Computed values

We ran r2SCAN+rVV10 on Fr$_3$Ca$_2$I$_2$Cl$_5$ (space group I4/mmm) and found that its ΔE(VB1–VB2) is 0.00 eV.

When Y$_8$Ge$_5$Bi (space group I$\bar{4}$) is calculated with r²SCAN, the plasma frequency is 1.34 eV, the Fermi velocity v$_F$ (rms) is 1.81 ×10⁵ m/s, the interconnect figure of merit ρλ is 55.9 ×10⁻¹⁶ Ω m², the smallest intraband plasma frequency is 1.19 eV, the maximum plasma energy ħω_p is 1.60 eV and the ρλ along the most favorable axis is 40.6 ×10⁻¹⁶ Ω m².